potassium tantalum oxide in #221, Pb(K) defect, 1-in-8 replacement by vdW-DF3-opt2 (remark: doubtful: it includes the strain energy of another functional's geometry) -> substitution energy E_sub 2.43 eV
ordered Ga0.375Al0.625P0.625Sb0.375 in #25, B(Al) defect (site 2 of 5), 1-in-10 replacement by HSE06 hybrid DFT (remark: doubtful: it includes the strain energy of another functional's geometry) -> substitution energy E_sub 1.88 eV
Zr2Ag in I4/mmm, Pb substituting for Ag, 1 in 9 by optB88-vdW (remark: doubtful: it includes the strain energy of another functional's geometry) -> substitution energy E_sub 0.34 eV
Al7Ag2La2Sr in #12, Pb(Ag) defect, 1-in-6 replacement by HSE06 hybrid DFT -> substitution energy E_sub 0.69 eV